Calculated properties

RPBE run on intermetallic W2IrPt in Pmm2 finished: density of states within about 0.2 eV of the Fermi energy = 0.478 states/eV per atom, mean carrier speed at the Fermi energy = 5.478 10⁵ m/s
revPBE run on B2 TiOs finished: density of states within about 0.2 eV of the Fermi energy = 0.211 states/eV per atom, intraband plasma frequency ωp (isotropic average) = 4.600 eV, direction-averaged ρλ = 18.46 10⁻¹⁶ Ω m²
GGA-PBEsol run on Ta2MoN3 (tantalum molybdenum nitride) in P-6m2 finished: density of states within about 0.2 eV of the Fermi energy = 0.392 states/eV per atom, Hill shear modulus = 205.2 GPa, VRH Young's modulus = 518.2 GPa, elastic constant C11 = 641.8 GPa, elastic constant C12 = 189.4 GPa, elastic constant C13 = 218.4 GPa
GGA-PBE run on LaAuGe (lanthanum gold germanide) in P6_3mc (remark: doubtful) finished: density of states within about 0.2 eV of the Fermi energy = 0.180 states/eV per atom
DFT-LDA run on NbAlN2 (niobium aluminum nitride) in P3m1, on the lattice of WAlN2 finished: density of states within about 0.2 eV of the Fermi energy = 0.519 states/eV per atom, mean carrier speed at the Fermi energy = 2.411 10⁵ m/s
GGA-PBEsol run on MgB2 in P6/mmm, on the lattice of LuB2 finished: density of states within about 0.2 eV of the Fermi energy = 0.252 states/eV per atom, mean carrier speed at the Fermi energy = 8.111 10⁵ m/s
GGA-PBE run on TiNbC2 (titanium niobium carbide) in P4/mmm finished: density of states within about 0.2 eV of the Fermi energy = 0.324 states/eV per atom, mean carrier speed at the Fermi energy = 6.218 10⁵ m/s
GGA-PBE run on Cu2RhAg in P3m1 finished: density of states within about 0.2 eV of the Fermi energy = 0.783 states/eV per atom, mean carrier speed at the Fermi energy = 3.815 10⁵ m/s
WC run on L12 ScAl3, on the lattice of ScGa3 finished: density of states within about 0.2 eV of the Fermi energy = 0.309 states/eV per atom
GGA-PBEsol run on intermetallic TaWTiRu in F-43m, on the lattice of TaWMoRu finished: density of states within about 0.2 eV of the Fermi energy = 0.553 states/eV per atom, mean carrier speed at the Fermi energy = 4.667 10⁵ m/s, Hill shear modulus = 81.56 GPa, VRH Young's modulus = 219.6 GPa, elastic constant C11 = 373.6 GPa, elastic constant C12 = 170.2 GPa
GGA-PBEsol run on BeSnS2 in P-4m2 finished: density of states within about 0.2 eV of the Fermi energy = 0.260 states/eV per atom, mean carrier speed at the Fermi energy = 3.674 10⁵ m/s
r2SCAN meta-GGA run on alpha-Sn in Fd-3m, at 0.5 GPa finished: density of states within about 0.2 eV of the Fermi energy = 0.027 states/eV per atom
r2SCAN meta-GGA run on tetragonal YC2 in I4/mmm, at 12 GPa finished: density of states within about 0.2 eV of the Fermi energy = 0.229 states/eV per atom, mean carrier speed at the Fermi energy = 10.18 10⁵ m/s, intraband plasma frequency ωp (isotropic average) = 7.401 eV, ħω_p,ab = 6.878 eV, c-axis Drude plasma frequency = 8.348 eV, direction-averaged ρλ = 9.910 10⁻¹⁶ Ω m²
r2SCAN meta-GGA run on intermetallic Pt2Cu3 in P-3m1 (remark: doubtful) finished: density of states within about 0.2 eV of the Fermi energy = 0.626 states/eV per atom
vdW-DF2 run on tetragonal TaNi3 finished: density of states within about 0.2 eV of the Fermi energy = 0.362 states/eV per atom, mean carrier speed at the Fermi energy = 4.522 10⁵ m/s
GGA-PBEsol run on Heusler HfPd2In finished: density of states within about 0.2 eV of the Fermi energy = 0.580 states/eV per atom, mean carrier speed at the Fermi energy = 4.605 10⁵ m/s, Hill shear modulus = 40.59 GPa, VRH Young's modulus = 112.6 GPa, elastic constant C11 = 186.1 GPa, elastic constant C12 = 154.9 GPa
r2SCAN meta-GGA run on alpha-Zr in P63/mmc finished: density of states within about 0.2 eV of the Fermi energy = 0.845 states/eV per atom, intraband plasma frequency ωp (isotropic average) = 4.045 eV, ħω_p,ab = 3.918 eV, c-axis Drude plasma frequency = 4.287 eV, direction-averaged ρλ = 14.67 10⁻¹⁶ Ω m², product of resistivity and electron mean free path in the ab plane = 16.74 10⁻¹⁶ Ω m²
r2SCAN meta-GGA run on CaPd2Si2 (calcium palladium silicide) in I4/mmm finished: density of states within about 0.2 eV of the Fermi energy = 0.499 states/eV per atom
DFT-LDA run on NiAs-type NiS finished: density of states within about 0.2 eV of the Fermi energy = 0.592 states/eV per atom, mean carrier speed at the Fermi energy = 3.752 10⁵ m/s
DFT-LDA run on intermetallic LaZn in Pm-3m finished: density of states within about 0.2 eV of the Fermi energy = 0.987 states/eV per atom, mean carrier speed at the Fermi energy = 4.475 10⁵ m/s
GGA-PBE run on InAlP2 in R-3m finished: density of states within about 0.2 eV of the Fermi energy = 0.505 states/eV per atom, mean carrier speed at the Fermi energy = 5.624 10⁵ m/s
GGA-PBE run on KTaSe3 (potassium tantalum selenide) in Pm-3m finished: density of states within about 0.2 eV of the Fermi energy = 0.413 states/eV per atom
GGA-PBEsol run on intermetallic Hf2Al in I4/mcm, on the lattice of Hf2Ni finished: density of states within about 0.2 eV of the Fermi energy = 0.876 states/eV per atom, intraband plasma frequency ωp (isotropic average) = 4.369 eV, ħω_p,ab = 4.070 eV, c-axis Drude plasma frequency = 4.912 eV, direction-averaged ρλ = 10.57 10⁻¹⁶ Ω m², product of resistivity and electron mean free path in the ab plane = 12.16 10⁻¹⁶ Ω m²
GGA-PBEsol run on rutile OsO2, -4.5% biaxial strain in the (110) plane, other dimensions held finished: density of states within about 0.2 eV of the Fermi energy = 0.502 states/eV per atom, intraband plasma frequency ωp (isotropic average) = 3.904 eV, direction-averaged ρλ = 11.94 10⁻¹⁶ Ω m², E_strained − E_unstrained = 132.5 meV per atom, average of the two in-plane principal stresses (tension taken as positive) = -50.28 GPa